Crystal & Symmetry & System & Functional & Remark & Result \\
\hline
ReW$_{3}$S$_{2}$Se$_{6}$ & Pm, No. 6 & - & GFN1-xTB (tight binding) & doubtful: it relaxed to a cell whose proportions differ from the given one's by over 8% & density of states within about 0.4 eV of the Fermi level 0.221 states/eV per atom \\
Ti3FeRh2 & P4/mmm & - & PBEsol & - & elastic constant C33 274.9 GPa; elastic constant C44 63.24 GPa; Poisson's ratio (Hill average) 0.355; longitudinal speed of sound in a polycrystal 6.048 km/s; transverse speed of sound in a polycrystal 2.868 km/s; elastic Debye temperature 400.8 K \\
(10-10) Sn$_{2}$Ga$_{3}$PtY$_{3}$ surface & P-62m, No. 189 & slab thickness = 6.3 Å & r2SCAN & doubtful & work function 3.49 eV \\
GaZnIr$_{2}$ & P4/mmm, No. 123 & neutral point defect $\mathrm{Ga_{Zn}}$, 32-atom simulation cell, with respect to the elemental phases & r2SCAN & - & defect formation energy -0.67 eV \\
Ta5W & Cmmm & - & PET-OMAD-S (machine-learned potential) & - & energy of formation -0.02 eV/atom \\
(010) Zr$_{2}$N$_{2}$O surface & C2/m, No. 12 & slab thickness = 8.5 Å & HSE06 & - & surface energy 1.27 J/m2 \\
CuBa$_{2}$N$_{2}$ & I4/mmm, No. 139 & - & r2SCAN & - & density of states within about 0.4 eV of the Fermi level 0.584 states/eV per atom \\
SnHfSSe$_{3}$ & P3m1, No. 156 & neutral point defect $\mathrm{v_{Se}}$ (site 1 of 6), 36 atoms per supercell & r2SCAN+D3(BJ) & - & computed widest gap near the Fermi level 0.509 eV; computed gap between filled and empty levels 0.509 eV \\